Crystal	Space group	System	Theory	Remark	Result
orthorhombic ZrTa3Si2	Fmm2, no. 42	-	MACE-MPA-0 (machine-learned potential)	-	modulus of rigidity (Hill average) 99.70 GPa; VRH Young's modulus 256.8 GPa; Poisson's ratio (Hill) 0.288; longitudinal wave velocity of the polycrystalline aggregate 5.443 km s⁻¹; transverse wave speed cT in a polycrystalline solid 2.971 km s⁻¹; elastic Debye temperature θD 384.3 K
orthorhombic Nb3SbC	Cmcm, no. 63	-	PET-OMat-S (machine-learned potential)	-	modulus of rigidity (Hill average) 64.95 GPa; VRH Young's modulus 171.7 GPa; Poisson's ratio (Hill) 0.321; longitudinal wave velocity of the polycrystalline aggregate 5.482 km s⁻¹; transverse wave speed cT in a polycrystalline solid 2.813 km s⁻¹; elastic Debye temperature θD 367.0 K
orthorhombic ZnTiO3	Pnma, no. 62	-	MACE-MPA-0+D3(BJ) (machine-learned potential)	-	modulus of rigidity (Hill average) 89.89 GPa; VRH Young's modulus 233.7 GPa; Poisson's ratio (Hill) 0.300; longitudinal wave velocity of the polycrystalline aggregate 7.680 km s⁻¹; transverse wave speed cT in a polycrystalline solid 4.106 km s⁻¹; elastic Debye temperature θD 632.9 K
CsCrS2	Immm	-	PET-OMat-S (machine-learned potential)	doubtful: it relaxed to a cell whose proportions differ from the given one's by over 8%	modulus of rigidity (Hill average) 5.59 GPa; VRH Young's modulus 15.23 GPa; Poisson's ratio (Hill) 0.362; longitudinal wave velocity of the polycrystalline aggregate 2.733 km s⁻¹; transverse wave speed cT in a polycrystalline solid 1.271 km s⁻¹; elastic Debye temperature θD 137.3 K
orthorhombic Mg5HgSTe5	Pmm2, no. 25	-	MACE-MPA-0 (machine-learned potential)	-	modulus of rigidity (Hill average) 13.81 GPa; VRH Young's modulus 36.90 GPa; Poisson's ratio (Hill) 0.336; longitudinal wave velocity of the polycrystalline aggregate 3.662 km s⁻¹; transverse wave speed cT in a polycrystalline solid 1.820 km s⁻¹; elastic Debye temperature θD 189.7 K
triclinic C16H22Br6F2N2Si	P-1, no. 2	-	LDA	-	modulus of rigidity (Hill average) 4.98 GPa; VRH Young's modulus 13.40 GPa; Poisson's ratio (Hill) 0.344
hexagonal MgSc2N	P63/mmc, no. 194	-	MACE-MPA-0 (machine-learned potential)	-	modulus of rigidity (Hill average) 27.35 GPa; VRH Young's modulus 71.86 GPa; C11 146.2 GPa; C12 54.31 GPa; C13 17.98 GPa; C33 117.4 GPa
trigonal NbMo3CN3	P3m1, no. 156	-	SevenNet-0 (machine-learned potential)	-	modulus of rigidity (Hill average) 103.7 GPa; VRH Young's modulus 280.7 GPa; C11 428.3 GPa; C12 258.3 GPa; C13 217.9 GPa; C33 655.2 GPa
Ir7Sn	Fm-3m	-	PBEsol	-	modulus of rigidity (Hill average) 183.0 GPa; VRH Young's modulus 465.0 GPa; C11 533.5 GPa; C12 239.2 GPa; Poisson's ratio (Hill) 0.270; longitudinal wave velocity of the polycrystalline aggregate 5.287 km s⁻¹
hexagonal PbGeTeO6	P-6c2, no. 188	-	SevenNet-l3i5 (machine-learned potential)	-	modulus of rigidity (Hill average) 40.38 GPa; VRH Young's modulus 106.8 GPa; C11 206.9 GPa; C12 105.5 GPa; C13 51.77 GPa; C33 125.1 GPa
rhombohedral Mo6Ru7	R-3m, no. 166	-	PET-OMat-S (machine-learned potential)	-	modulus of rigidity (Hill average) 81.62 GPa; VRH Young's modulus 221.8 GPa; C11 395.3 GPa; C12 203.2 GPa; C13 185.3 GPa; C33 422.6 GPa
tetragonal Rb5AgO2Te	P4/mmm, no. 123	-	MACE-MPA-0 (machine-learned potential)	-	modulus of rigidity (Hill average) 8.79 GPa; VRH Young's modulus 22.98 GPa; C11 34.37 GPa; C12 8.56 GPa; C13 12.73 GPa; C33 44.24 GPa
Sr4Ni5Pd3Sn2Ge6	Fmm2	-	MACE-MPA-0 (machine-learned potential)	-	modulus of rigidity (Hill average) 29.49 GPa; VRH Young's modulus 78.21 GPa; Poisson's ratio (Hill) 0.326; longitudinal wave velocity of the polycrystalline aggregate 4.053 km s⁻¹; transverse wave speed cT in a polycrystalline solid 2.060 km s⁻¹; elastic Debye temperature θD 255.1 K
orthorhombic PtCuAl2	Imm2, no. 44	-	MACE-MPA-0 (machine-learned potential)	-	modulus of rigidity (Hill average) 52.05 GPa; VRH Young's modulus 139.1 GPa; Poisson's ratio (Hill) 0.336; longitudinal wave velocity of the polycrystalline aggregate 4.808 km s⁻¹; transverse wave speed cT in a polycrystalline solid 2.391 km s⁻¹; elastic Debye temperature θD 329.5 K
cubic TiVO3	Pm-3m, no. 221	-	PET-OMat-S (machine-learned potential)	not the ground state	modulus of rigidity (Hill average) 56.14 GPa; VRH Young's modulus 153.1 GPa; C11 283.0 GPa; C12 137.7 GPa; C44 47.22 GPa; Poisson's ratio (Hill) 0.363
MnCo2Ni9	I4/mmm	I4/mmm order with 67% unlike pairs	MACE-MPA-0 (machine-learned potential)	-	modulus of rigidity (Hill average) 102.6 GPa; VRH Young's modulus 263.8 GPa; largest normal-mode wavenumber at the simulation cell's Brillouin-zone center 283.0 cm^-1; total energy with respect to the P4/mmm-ordered phase -0.831 meV atom⁻¹; Poisson's ratio (Hill) 0.286; longitudinal wave velocity of the polycrystalline aggregate 6.265 km s⁻¹
triclinic HfTe2I2	P-1, no. 2	-	PET-MAD-S 1.6+D3(BJ) (machine-learned potential)	-	modulus of rigidity (Hill average) 12.64 GPa; VRH Young's modulus 31.19 GPa; Poisson's ratio (Hill) 0.234
cubic RhAl	P213, no. 198	-	r²SCAN	-	modulus of rigidity (Hill average) 90.23 GPa; VRH Young's modulus 234.6 GPa; C11 311.1 GPa; C12 137.7 GPa; C44 92.65 GPa; Poisson's ratio (Hill) 0.300
trigonal Hf6CN2	P-31m, no. 162	-	SevenNet-0 (machine-learned potential)	-	modulus of rigidity (Hill average) 50.89 GPa; VRH Young's modulus 139.2 GPa; C11 303.8 GPa; C12 136.2 GPa; C13 123.1 GPa; C33 228.9 GPa
rhombohedral Hg2Zn2S3Se	R3m, no. 160	-	Stillinger-Weber (force field)	-	modulus of rigidity (Hill average) 29.16 GPa; VRH Young's modulus 77.50 GPa; C11 115.6 GPa; C12 55.67 GPa; C13 52.91 GPa; C33 126.3 GPa
tetragonal CeIr2P2	I4/mmm, no. 139	-	PET-OMat-S (machine-learned potential)	-	modulus of rigidity (Hill average) 64.49 GPa; VRH Young's modulus 171.0 GPa; C11 251.3 GPa; C12 173.9 GPa; C13 106.4 GPa; C33 219.7 GPa
trigonal Zr2Nb3CrN6	P3m1, no. 156	-	MACE-MPA-0 (machine-learned potential)	-	modulus of rigidity (Hill average) 101.3 GPa; VRH Young's modulus 270.6 GPa; C11 394.8 GPa; C12 193.9 GPa; C13 228.2 GPa; C33 387.1 GPa
tetragonal MgZrCd	P4/nmm, no. 129	-	PET-MAD-S 1.6 (machine-learned potential)	doubtful: it relaxed to a cell whose proportions differ from the given one's by over 8%	modulus of rigidity (Hill average) 18.72 GPa; VRH Young's modulus 50.91 GPa; C11 88.60 GPa; C12 33.88 GPa; C13 59.61 GPa; C33 60.91 GPa
orthorhombic Hf2SiNi4Ge4	Immm, no. 71	-	MACE-MPA-0 (machine-learned potential)	-	modulus of rigidity (Hill average) 54.85 GPa; VRH Young's modulus 145.1 GPa; Poisson's ratio (Hill) 0.322; longitudinal wave velocity of the polycrystalline aggregate 4.776 km s⁻¹; transverse wave speed cT in a polycrystalline solid 2.445 km s⁻¹; elastic Debye temperature θD 330.8 K
trigonal MgInMnCl6	P312, no. 149	-	MACE-MPA-0 (machine-learned potential)	-	modulus of rigidity (Hill average) 14.35 GPa; VRH Young's modulus 37.58 GPa; C11 58.43 GPa; C12 29.45 GPa; C13 21.88 GPa; C33 40.02 GPa
tetragonal RePd5Sn	P4/mmm, no. 123	-	PET-OMat-S (machine-learned potential)	-	modulus of rigidity (Hill average) 57.11 GPa; VRH Young's modulus 152.3 GPa; C11 211.0 GPa; C12 130.2 GPa; C13 123.8 GPa; C33 196.3 GPa
tetragonal Y2NiGa	P4/mmm, no. 123	-	MACE-MPA-0 (machine-learned potential)	-	modulus of rigidity (Hill average) 34.91 GPa; VRH Young's modulus 89.69 GPa; C11 112.6 GPa; C12 43.01 GPa; C13 52.24 GPa; C33 104.8 GPa
InHBr2	I4/mcm	-	SG4	doubtful: it relaxed to a cell whose proportions differ from the given one's by over 8%	modulus of rigidity (Hill average) 6.42 GPa; VRH Young's modulus 16.92 GPa; C11 31.10 GPa; C12 19.39 GPa; C13 13.15 GPa
orthorhombic Sc5Bi4Te	Immm, no. 71	-	PET-MAD-S 1.6 (machine-learned potential)	-	modulus of rigidity (Hill average) 30.07 GPa; VRH Young's modulus 76.87 GPa; Poisson's ratio (Hill) 0.278; longitudinal wave velocity of the polycrystalline aggregate 3.659 km s⁻¹; transverse wave speed cT in a polycrystalline solid 2.029 km s⁻¹; elastic Debye temperature θD 224.3 K
cubic HfNb3Co8Al4	Pm-3m, no. 221	-	MACE-MPA-0 (machine-learned potential)	-	modulus of rigidity (Hill average) 74.74 GPa; VRH Young's modulus 199.9 GPa; C11 255.7 GPa; C12 179.1 GPa; C44 116.6 GPa; Poisson's ratio (Hill) 0.337
hexagonal Hf2Rh2GaAl	P-6m2, no. 187	-	MACE-MPA-0 (machine-learned potential)	-	modulus of rigidity (Hill average) 38.05 GPa; VRH Young's modulus 105.5 GPa; C11 269.5 GPa; C12 172.8 GPa; C13 101.5 GPa; C33 173.8 GPa
trigonal Ru3Ag2Ni7	P3m1, no. 156	-	SevenNet-0 (machine-learned potential)	-	modulus of rigidity (Hill average) 53.47 GPa; VRH Young's modulus 147.1 GPa; C11 296.7 GPa; C12 197.6 GPa; C13 122.7 GPa; C33 298.6 GPa